Simulation summary

orthorhombic zinc monoxide [Pnma], (100) surface, 19.8 Å thick layer
functional: hybrid DFT (HSE06)
computed minimum direct band gap: 2.544 eV
observed: bulk ZnO (P63mc): band gap = 3.2 eV (300 K)